[PBEsol+DMFT] rhombohedral NiO (nickel oxide) (R3̄m), Ca_{Ni}, 1 in 14: largest lasting moment of a d shell in the paramagnet = 1.884 μB, largest instantaneous moment of a d shell = 1.912 μB
[r²SCAN] orthorhombic PtIr₅Sc₆ (Cmmm): lattice constant a = 4.449 Å, lattice constant b = 13.35 Å, lattice constant c = 6.761 Å, density = 11.79 g/cm³, mean distance to the nearest neighbour = 2.778 Å, shortest distance between two atoms = 2.771 Å